Computed values

crystal & space group & case & method & HSE06 hole DOS mass [mₑ] \\
\hline
triclinic GaS$_2$ & P$\bar{1}$ & - & HSE06 with spin-orbit coupling where it matters, at 300 K & 5.09 \\
monoclinic Ca$_2$AuTaO$_6$ & P2$_1$/m & - & HSE06 with spin-orbit coupling where it matters, at 300 K & 3.01 \\
AgGaGeSe4 & I-4 & carriers: holes & HSE06 with spin-orbit coupling where it matters, at 300 K & 1.25 \\
tetragonal Si$_2$BP & I$\bar{4}$2d & carriers: holes & HSE06 with spin-orbit coupling where it matters, at 300 K & 0.70 \\
orthorhombic Ag$_2$O$_3$ & Fdd2 & - & HSE06 with spin-orbit coupling where it matters, at 300 K & 2.05 \\
monoclinic Cu$_2$GeS$_3$ & - & - & HSE06 with spin-orbit coupling where it matters, at 300 K & 1.19 \\
tetragonal Zn$_3$BeTe$_4$ & I$\bar{4}$2m & - & HSE06 with spin-orbit coupling where it matters, at 300 K & 0.57 \\
monoclinic ZrSeS$_2$ & P2$_1$/m & - & HSE06 with spin-orbit coupling where it matters, at 300 K & 0.91 \\